| Crystal | Space group | Case | Method | Remark | Result |
|---|---|---|---|---|---|
| OH-terminated α-cristobalite SiO2(101) with 4.9 OH nm⁻² as single silanols | - | reaction Si-O-H* + AlMe3 → Si-O-AlMe2* + CH4 (next cycle's ligand exchange; following O-H* + SiCl4 → O-SiCl3* + HCl and then O-SiCl3* + H2O → O-SiCl2(OH)* + HCl and then O-SiCl2(OH)* + H2O → O-SiCl(OH)2* + HCl and then O-SiCl(OH)2* + H2O → O-Si(OH)3* + HCl; the grafted Si is bonded to one O of the surface), 1.63 nm² cell | r2SCAN+rVV10 | - | product bond length r(Al–O) for the newly formed bond 1.77 angstrom |
| H_i near the a-Y2O3/a-SiO2 interface | - | 3.8 Å into the amorphous Y2O3 from interface 1, bonded to 1 O at charge +2, bonded to 3 Y at charge -1, Fermi level at the VBM of amorphous Y2O3, against H2 molecules | HSE06 hybrid DFT | one site in one model; its depth differs with its charge; not checked against measurements | ΔHf (q = -1) 2.97 eV |
| solid C10H30O11Si8 (SMILES C[Si]1(C)O[Si]2(C)O[Si]3(C)O[Si](C)(C)O[Si]4(C)O[Si](C)(O2)O[Si](C)(O1)O[Si](C)(O3)O4) | - | molecular crystal, space group Pnna, 8 formula units per primitive cell | r2SCAN+rVV10//rev-vdW-DF2 | the same calculation in rev-vdW-DF2 missed its lab check on differences between like compounds | static-lattice sublimation energy 155.7 kJ mol⁻¹; ΔH_subl at 298 K (est., static energy less 2RT) 150.7 kJ mol⁻¹ |
| Langmuir–Hinshelwood step Si2H6* + Cl* → SiH3SiH2* + HCl* on Cl-precovered (9.2 Cl per nm²), Si-terminated TaSi2(10-12) | - | 1.53 nm² cell | rev-vdW-DF2 | not checked against measurements; the surface itself rearranges; the layer rearranges into a lower form than its reference; it may split as it lands; the layer rearranges into a higher form than its reference, and a lower one may exist; an adsorbed state may be short-lived; the layer has a lower arrangement that the search missed; may include a further rebuilding of the surface; the layer is metastable | reaction energy E_rxn, non-interacting separate adsorbates 0.81 eV |
| HF-induced splitting of Ge(OH)3-OGe(OH)3 (GeO2 model cluster) at its Ge–O bond under aqueous conditions | - | no further explicit waters, etchant at 1 mol/L, associative path | ωB97M-V/SMD//B3LYP-D4 | this method missed its lab check; the change with temperature is unreliable | effective activation Gibbs energy at 80 °C (maximum rise above the lowest preceding minimum, reactants included) 74.0 kJ mol⁻¹; common logarithm of the transition-state theory (TST) rate per bond per second in 1 molar etchant at 80 °C 1.9 |
| Si | - | Co–Sn complex (Co_i–Sn_Si), charge +1, spin 1, about C2v symmetry, nucleus: Si with 3 Si at 2.34 to 2.37 Å, 1 Co at 2.49 Å and 1 Sn at 2.57 Å, 2.49 Å from the atom with the most spin, mean of 2 alike | HSE06 hybrid DFT | - | spin density integrated over the atom's Voronoi cell 0.033 electrons; l = 0 projected spin population in the atom's PAW sphere 0.002 electrons; site-projected net spin of p character (PAW sphere) 0.019 electrons; d-orbital spin population in the atom's PAW sphere -0.003 electrons |
| single Sc atom on bicrystalline freestanding monolayer h-BN, 21.8° tilt boundary, 5-7 ring structure with N-N bonds | - | where it lands from above | r2SCAN+rVV10 | - | QB(Sc) 0.55 e; μ_Sc (Hirshfeld) 2.12 μB; spin moment of the whole cell (N↑ − N↓) 3 μB; shortest Sc-N distance 2.52 angstrom; shortest Sc-B distance 2.54 angstrom |
| α-Al2O3 | R-3c | interstitial Ag, charge +1 | r2SCAN meta-GGA | such values missed their lab check; metastable, as the same atoms form a lower defect | O 1s binding-energy shift from the defect-free crystal in the initial-state approximation (average of 6 atoms 2.2 Å from the defect center) 0.65 eV; initial-state O 1s core-level shift ΔEB with respect to the perfect crystal for the atom at 3.3 Å from the defect centre 0.53 eV |